Computed values

Calculations on an O atom (bonded to 1 In and 2 Ga; 2.37 Å from the defect) at interstitial H (charge -1; as a hydroxyl; nearest metals Zn at 2.1 Å, Ga at 2.3 Å, Ga at 2.5 Å, In at 2.9 Å and In at 3.2 Å) in melt-quenched amorphous InGaZnO4 (quench rate 270 K/ps) with LAK on r²SCAN geometries (remark: such values missed their lab check; a learned potential made the glass; metals trap two of the electrons, and in HSE06 such forms are almost never as stable as charge +1; includes a lasting rearrangement of the glass) yield a ¹⁷O QCC (C_Q) of 4.00 MHz.